1. (100) tetragonal AgBaMg surface (I4/mmm), 9.4 Å thick layer: PBEsol+D3(BJ) (remark: doubtful) D(E) averaged from about 0.2 eV below to about 0.2 eV above E_F 0.666 states/eV per atom
2. (11-20) trigonal SSb2Sc3 surface (P-3m1), 7.8 Å thick layer: HISS D(E) averaged from about 0.2 eV below to about 0.2 eV above E_F 0.339 states/eV per atom
3. HfPd2In (P4/mmm): DFT-r2SCAN D(E) averaged from about 0.2 eV below to about 0.2 eV above E_F 0.458 states/eV per atom, avg. Fermi velocity v_F 4.601 10⁵ m/s
4. (001) tetragonal MoNb2 surface (I4/mmm), 9.7 Å thick layer: MS-B86bl D(E) averaged from about 0.2 eV below to about 0.2 eV above E_F 1.149 states/eV per atom
5. NiCu3 (I4/mmm), (100) surface, 8.9 Å film: DFT-PBEsol D(E) averaged from about 0.2 eV below to about 0.2 eV above E_F 0.518 states/eV per atom
6. (001) monoclinic As2Ba5 surface (C2/c), 4.3 Å thick layer: DFT-r2SCAN D(E) averaged from about 0.2 eV below to about 0.2 eV above E_F 1.085 states/eV per atom
7. (101) tetragonal PtTi4Zn surface (P4/mmm), 8.9 Å thick layer: rMS-RPBEl D(E) averaged from about 0.2 eV below to about 0.2 eV above E_F 0.940 states/eV per atom
8. cubic AuCa2Ga (Fm-3m): DFT-PBEsol D(E) averaged from about 0.2 eV below to about 0.2 eV above E_F 0.568 states/eV per atom, avg. Fermi velocity v_F 7.616 10⁵ m/s, G_Hill 24.49 GPa, E_VRH 63.21 GPa, elastic constant C11 67.13 GPa, elastic constant C12 41.87 GPa
9. IrPdGe2 (Pmn21), (100) surface, 5.4 Å film: HISS+SOC D(E) averaged from about 0.2 eV below to about 0.2 eV above E_F 0.293 states/eV per atom
10. Ti2VGe2 (P4/mbm), (101) surface, 10.8 Å film: DFT-HSE06 D(E) averaged from about 0.2 eV below to about 0.2 eV above E_F 0.430 states/eV per atom
11. (10-10) hexagonal Ba5Ca surface (P-62m), 12.8 Å thick layer: DFT-r2SCAN (remark: doubtful: the cells may differ in a second way, such as a distortion that only some of them made, so their differences needn't come from the stated change) D(E) averaged from about 0.2 eV below to about 0.2 eV above E_F 1.654 states/eV per atom
12. (010) monoclinic Fe4GaZn surface (C2/m), 4.0 Å thick layer: DFT-r2SCAN D(E) averaged from about 0.2 eV below to about 0.2 eV above E_F 0.586 states/eV per atom, spin polarization P close to the Fermi level -42.92 %, highest spin moment of any atom 2.936 Bohr magnetons
13. orthorhombic GeNb5 (Cmmm): r²SCAN+SOC D(E) averaged from about 0.2 eV below to about 0.2 eV above E_F 0.757 states/eV per atom
14. monoclinic AgCaSr (C2/m): PBEsol+D3(BJ) D(E) averaged from about 0.2 eV below to about 0.2 eV above E_F 0.725 states/eV per atom
15. (001) tetragonal CrHf2N3 surface (I4/mmm), 19.7 Å thick layer: MS-B86bl D(E) averaged from about 0.2 eV below to about 0.2 eV above E_F 0.314 states/eV per atom, spin polarization P close to the Fermi level 12.50 %, highest spin moment of any atom 2.885 Bohr magnetons
16. (100) tetragonal Ge2LaRhZn surface (I-4m2), 4.2 Å thick layer: BEEF-vdW (remark: doubtful) D(E) averaged from about 0.2 eV below to about 0.2 eV above E_F 0.697 states/eV per atom
17. (100) orthorhombic AlCoTi surface (Cmcm), 7.7 Å thick layer: DFT-PBEsol D(E) averaged from about 0.2 eV below to about 0.2 eV above E_F 0.619 states/eV per atom
18. (100) monoclinic LaRh9Sc2 surface (C2/m), 12.6 Å thick layer: DFT-PBEsol D(E) averaged from about 0.2 eV below to about 0.2 eV above E_F 1.035 states/eV per atom
19. RuNi2Cu2Al5 (P4/mmm), (110) surface, 6.3 Å film: DFT-HSE06 D(E) averaged from about 0.2 eV below to about 0.2 eV above E_F 0.360 states/eV per atom
20. V3W5 (P4/mmm), (110) surface, 6.5 Å film: DFT-r2SCAN D(E) averaged from about 0.2 eV below to about 0.2 eV above E_F 1.042 states/eV per atom
21. TiPtAuCu (I-4m2), (100) surface, 7.8 Å film: DFT-r2SCAN D(E) averaged from about 0.2 eV below to about 0.2 eV above E_F 0.817 states/eV per atom
22. (110) tetragonal Ru3Ti2Y surface (P4/mmm), 8.8 Å thick layer: BLYP (remark: doubtful) D(E) averaged from about 0.2 eV below to about 0.2 eV above E_F 0.902 states/eV per atom
23. (0001) trigonal PtSn6Sr2 surface (P-3m1), 12.0 Å thick layer: DFT (LDA) (remark: doubtful) D(E) averaged from about 0.2 eV below to about 0.2 eV above E_F 0.573 states/eV per atom
24. (010) monoclinic CuGaV2 surface (P21/m), 6.2 Å thick layer: DFT (LDA) D(E) averaged from about 0.2 eV below to about 0.2 eV above E_F 0.879 states/eV per atom